Simulation summary

the gas-phase ion-pair formation e⁻ + ClF2 → ClF⁺ + F⁻ + e⁻ | PBE0-D3(BJ)//ωB97X-D3(BJ) (remark: not checked against measurements) | 0 K thermochemical limit for the reaction 10.18 eV
gas-phase dissociation IrCp(CO)(NMe3) → Ir(CO)(NMe3) + Cp | ωB97M-V//ωB97X-D3(BJ) (remark: not checked against measurements) | 0 K bond dissociation energy 3.02 eV
atomic H adsorbed on Al/Ni-terminated NiAl(110) precovered with 3.7 (Cp) per nm², 1.64 nm² cell | r²SCAN+rVV10//rev-vdW-DF2 (remark: the same calculation in rev-vdW-DF2 missed its lab check on clean surfaces) | formation energy relative to H2(g) -0.43 eV
bixbyite In2O3, Fe on the In site, global-minimum configuration found for each charge state | r²SCAN (remark: the supercell may bias an open shell's anisotropy; not checked against measurements) | lowest principal value of the elastic dipole tensor for q = +2, E_F = E_VBM (positive = expansive) -11.4 eV | middle principal elastic dipole moment at charge +2, Fermi level at VBM (sign convention: positive expands the crystal) -11.4 eV | maximum eigenvalue of the elastic dipole tensor P_ij for q = +2 and E_F = E_VBM (positive = expansive) -6.3 eV